Calculated properties

Task: estimate the rev-vdW-DF2 result for a single Ru-for-Rh substitution 3.3 Å deep in Si-terminated RhSi(011) (MnP prototype) (unit cell with b < a < c) (remark: this method missed its lab check on pure metals).
Answer: substitutional formation energy E_form (Ru supplied by solid ruthenium, Rh removed to solid rhodium) 0.61 eV

Q: What does BEEF-vdW on rescaled rev-vdW-DF2 geometries give for Cl in place of one Pd atom 4.5 Å below the Pd(111) surface (remark: the same calculation in rev-vdW-DF2 missed its lab check on pure metals)?
A: The E_sub (Cl from HCl(g) − ½H2(g), Pd to Pd(s)) is 2.04 eV.